First-principles data

Zn(NH3)6²⁺ (aq), singlet octahedral complex
functional: ωB97M-V/SMD//B3LYP-D4 with 12 explicit outer waters
net intrinsic atomic orbital charge of the outer-sphere water molecules: 0.15 e

aqueous [Ga(C2H4NO2)(H2O)4]²⁺, octahedral, singlet, ligand bound by 1 O on N and 1 carbonyl O, protonated at amide N; ligand, in any protonation state: acetohydroxamate
functional: ωB97M-V/SMD//B3LYP-D4 with 12 explicit outer waters
net intrinsic atomic orbital charge of the outer-sphere water molecules: 0.59 e

[Ga(N2H5)(OH)(H2O)4]3+ in water, octahedral, singlet, ligand bound by 1 amine N, protonated at amine N; ligand, in any protonation state: hydrazine
functional: ωB97M-V/SMD//B3LYP-D4 with 12 explicit outer waters
net intrinsic atomic orbital charge of the outer-sphere water molecules: 0.73 e

[Au(SO4)(H2O)3]+ (solvent: water), square planar, singlet, ligand bound by 1 sulfuryl O; ligand, in any protonation state: sulfate
functional: ωB97M-V/SMD//B3LYP-D4 with 12 explicit outer waters
net intrinsic atomic orbital charge of the outer-sphere water molecules: 0.70 e

aqueous [TaCl2(OH)3(H2O)], octahedral, singlet
functional: ωB97M-V/SMD//B3LYP-D4 with 12 explicit outer waters
net intrinsic atomic orbital charge of the outer-sphere water molecules: 0.31 e

aqueous [TiO(HPO4)(H2O)4], octahedral, singlet, ligand bound by 1 phosphoryl O, protonated at phosphoryl O; ligand, in any protonation state: phosphate
functional: ωB97M-V/SMD//B3LYP-D4 with 12 explicit outer waters
net intrinsic atomic orbital charge of the outer-sphere water molecules: 0.17 e

aqueous [NbCl5(H2O)] complex, singlet octahedral complex
functional: ωB97M-V/SMD//B3LYP-D4 with 12 explicit outer waters
net intrinsic atomic orbital charge of the outer-sphere water molecules: 0.33 e

In(H2NSO3)(H2O)5²⁺ (aq), octahedral, singlet, ligand bound by 1 amide N; ligand, in any protonation state: sulfamate
functional: ωB97M-V/SMD//B3LYP-D4 with 12 explicit outer waters
net intrinsic atomic orbital charge of the outer-sphere water molecules: 0.71 e

[Ga(C2O4)2(H2O)2]- in aqueous media, octahedral, singlet, ligand bound by 4 carboxyl O; ligand, in any protonation state: oxalate
functional: ωB97M-V/SMD//B3LYP-D4 with 12 explicit outer waters
net intrinsic atomic orbital charge of the outer-sphere water molecules: -0.01 e

Fe(C2H3O3)(H2O)4²⁺ (aq), octahedral, sextet, ligand bound by 1 alcohol O and 1 carboxyl O, protonated at carboxyl O; ligand, in any protonation state: glycolate
functional: ωB97M-V/SMD//B3LYP-D4 with 12 explicit outer waters
net intrinsic atomic orbital charge of the outer-sphere water molecules: 0.71 e

aqueous [Au(C5H7O2)(H2O)], linear, singlet, ligand bound by 1 C; ligand, in any protonation state: acetylacetonate
functional: ωB97M-V/SMD//B3LYP-D4 with 12 explicit outer waters
net intrinsic atomic orbital charge of the outer-sphere water molecules: -0.05 e

aqueous [La(HPO4)(H2O)7]⁺, square antiprismatic, singlet, ligand bound by 1 phosphoryl O, protonated at phosphoryl O; ligand, in any protonation state: phosphate
functional: ωB97M-V/SMD//B3LYP-D4 with 12 explicit outer waters
net intrinsic atomic orbital charge of the outer-sphere water molecules: 0.31 e